DFT results

r2SCAN+rVV10 gives osmium tetrabromide in Pbca, no. 61 a mh* along a of 3.2 mₑ, a mh* along c of 10 mₑ and a mh* along b of 27 mₑ.
r2SCAN+U predicts that CeBiO₂Cl₂ in P4mm, no. 99 has a m* of holes parallel to the (001) plane of 29 mₑ.
r2SCAN meta-GGA predicts that NaV3O6(SO4)2 in R32 has a m* of holes parallel to the (001) plane of 2.8 mₑ.
r2SCAN+rVV10 gives ordered Cs₀.₅Rb₀.₅Br in P4/mmm, no. 123 a m* of holes parallel to the (001) plane of 1.6 mₑ and a mh* along c of 1.9 mₑ.